First-principles data

When an In atom (bonded to 6 O; 2.65 Å from the defect) at interstitial H (charge +1; as a hydroxyl; nearest metals Zn at 2.4 Å, In at 2.6 Å, In at 2.7 Å, Zn at 2.9 Å and Zn at 3.0 Å) in amorphous multicomponent oxide with In, Ga and Zn cations in a mole ratio of 1:1:2 is calculated with DFT-r2SCAN (remark: such values missed their lab check, which had only other elements; a learned potential made the glass), the ¹¹⁵In NMR quadrupolar coupling parameter C_Q is 209 MHz and the η (EFG) is 0.59. We ran optB88-vdW//rev-vdW-DF2 on the surface reaction CH₂C(O)CCHCHC(ads) + O(ads) → CHC(O)CCHCHC(ads) + OH(ads) on Pt(111) (remark: not checked against measurements) and found that its energy change of the surface reaction, each species adsorbed on its own is -0.08 eV.